r2SCAN+rVV10 predicts that the reaction O-H* + O-GaEt2* → (O)2GaEt* + C2H6 (later ligand exchange; following O-H* + GaEt3 → O-GaEt2* + C2H6; the grafted Ga is bonded to one O and one OH of the surface) on hydroxylated wurtzite ZnO(0001), OH_br density = 5.6 nm⁻² (br = bridging) (1.08 nm² cell) (remark: may be largely strain; the polar slab has an unscreened field) has a Ga-O bond length of the newly formed bond in the product of 1.86 Å.
r2SCAN+rVV10 gives the reaction O-H* + GaMe3 → O-GaMe2* + CH4 (first ligand exchange) on hydroxylated β-Ga2O3(010), with 5.8 terminal OH and 5.8 bridging OH per nm² (1.37 nm² cell) a Ga-O bond length of the newly formed bond in the product of 1.93 Å.